First-principles data

According to PET-OMat-S (machine-learned potential), RuZrHfN3 (P21/m) (remark: without LO-TO splitting) has a top optical phonon of 620 cm-1.
At the PBE level, cubic perovskite NbSrO3 (Pm-3m) (at 5 GPa) (remark: without LO-TO splitting) shows a top optical phonon of 620 cm-1.